Calculated properties

[rev-vdW-DF2] reaction Al(CH3)3* → Al(CH3)2* + CH3* on Al/Ni-terminated NiAl(110) precovered with 1.2 acac per nm², 1.64 nm² cell, acac: acetylacetonate: breaking Al-C bond distance at the TS = 2.86 angstrom, TS imaginary mode frequency with a frozen slab (absolute value) = 69 cm^-1, net atomic Bader charges summed over the adsorbate in the transition state = 0.07 e, ZPE(TS) − ZPE(reactant state) = -0.04 eV
[rev-vdW-DF2] reaction Al(C2H5)(acac)* → Al(acac)* + C2H5* on Al-terminated θ-CuAl2(001), acac: acetylacetonate: breaking Al-C bond distance at the TS = 2.95 angstrom, TS imaginary mode frequency with a frozen slab (absolute value) = 24 cm^-1, net atomic Bader charges summed over the adsorbate in the transition state = -2.01 e, ZPE(TS) − ZPE(reactant state) = -0.05 eV
[rev-vdW-DF2] Al(CH2CHCH2)(CH3)(a) → Al(CH2CHCH2)(a) + CH3(a), RhAl(110), Al/Rh termination: breaking Al-C bond distance at the TS = 2.71 angstrom, TS imaginary mode frequency with a frozen slab (absolute value) = 144 cm^-1, net atomic Bader charges summed over the adsorbate in the transition state = 0.41 e, ZPE(TS) − ZPE(reactant state) = -0.03 eV
[rev-vdW-DF2] reaction Al(C2H5)2(acac)* → Al(C2H5)(acac)* + C2H5* on Al/Sc-terminated Al3Sc(111), acac: acetylacetonate: breaking Al-C bond distance at the TS = 2.73 angstrom, TS imaginary mode frequency with a frozen slab (absolute value) = 260 cm^-1, net atomic Bader charges summed over the adsorbate in the transition state = -2.21 e, ZPE(TS) − ZPE(reactant state) = -0.05 eV
[rev-vdW-DF2] Al(CH3)2ClF(a) → Al(CH3)ClF(a) + CH3(a), IrAl(110), Al/Ir termination (remark: the saddle has no imaginary mode on a rigid slab; the barrier may be too low, as DFT didn't follow the whole path): breaking Al-C bond distance at the TS = 2.69 angstrom, net atomic Bader charges summed over the adsorbate in the transition state = 0.11 e, ZPE(TS) − ZPE(reactant state) = -0.02 eV
[rev-vdW-DF2] Al(CH3)2BrCl* → Al(CH3)BrCl* + CH3* on the Al-terminated γ-TiAl (110) surface (remark: a lower path, on which other bonds change too, may exist): breaking Al-C bond distance at the TS = 3.65 angstrom, TS imaginary mode frequency with a frozen slab (absolute value) = 28 cm^-1, net atomic Bader charges summed over the adsorbate in the transition state = -0.79 e, ZPE(TS) − ZPE(reactant state) = -0.01 eV
[rev-vdW-DF2] AlH(CH3)2F + TiF3 → Ti(CH3)F3 + AlH(CH3)F reaction with all species adsorbed on Al-terminated Al3Ti(110): breaking Al-C bond distance at the TS = 2.12 angstrom, C-Ti separation at the saddle point for the nascent bond = 2.98 angstrom, TS imaginary mode frequency with a frozen slab (absolute value) = 56 cm^-1, net atomic Bader charges summed over the adsorbate in the transition state = -2.68 e, ZPE(TS) − ZPE(reactant state) = -0.05 eV